{"formula": "O-site Cl dopant in a-InGaZnO4", "case": "oxygen position formerly bound to zinc (1.96 Å) and indium (2.03, 2.08 Å), electron chemical potential at the CBM, atomic references ½Cl2 and ½O2", "xc": "r2SCAN", "remark": "a learned potential made the glass; not checked against measurements; one site in one model; the ion has left its site, so it's more like an interstitial near a neutral vacancy", "formation energy (charge -1) [eV]": 1.62}
{"formula": "hcp Ru", "sg": "P6_3/mmc", "case": "V_{Ru} migration, path: a nearest-neighbour hop in the basal plane", "xc": "RPBE", "migration barrier [eV]": 2.18}